Simulation summary

With PBE, we obtain for Hf1 O4 Ta1 (P-4m2, No. 115) a near-Fermi-level density of states (DOS, window half-width ≈ 0.2 eV) of 0.684 states/eV per atom.
With PBE, we obtain for Bi2 Sc3 W3 (Amm2, No. 38) (pressure: 2 GPa) a density of 11.03 g/cm^3, a mean distance to the closest neighbouring atom of 2.740 Å and a first-shell ⟨d⟩ at the W site of 2.965 Å.
With LDA, we obtain for N2 Nb1 V1 (Pmm2, No. 25) a near-Fermi-level density of states (DOS, window half-width ≈ 0.2 eV) of 0.143 states/eV per atom.
With PBE, we obtain for an isolated sheet of ordered WSe1.5Te0.5 (remark: doubtful) an electron affinity of 3.35 eV.